DFT results

TiMnCo$_4$Ge$_2$ in #38 was studied in r2SCAN, where its ρ$_{calc}$ equals 8.34 g/cm^3, its E$_{compound}$ − E$_{competing}$ phases equals 82 meV per atom, its cohesive energy (E$_{coh}$) equals 4.63 eV atom⁻¹ and its D(E$_F$) equals 0.31 per eV per atom.
Within r2SCAN, Cs$_{10}$Ge$_4$MoS$_{16}$ in #8 is found to have a ρ$_{calc}$ of 3.29 g/cm^3, an E$_{compound}$ − E$_{competing}$ phases of 19 meV per atom and a cohesive energy (E$_{coh}$) of 3.57 eV atom⁻¹.
Within r2SCAN, La$_2$Ge$_2$AsN$_5$ in #19 (ISPIN = 1) is found to have a ρ$_{calc}$ of 6.10 g/cm^3 and a cohesive energy (E$_{coh}$) of 4.95 eV atom⁻¹.
Sr$_2$Cu$_2$O$_5$ in #55 was studied in r2SCAN, where its ρ$_{calc}$ equals 5.75 g/cm^3, its E$_{compound}$ − E$_{competing}$ phases equals 55 meV per atom, its cohesive energy (E$_{coh}$) equals 4.61 eV atom⁻¹ and its D(E$_F$) equals 0.24 per eV per atom.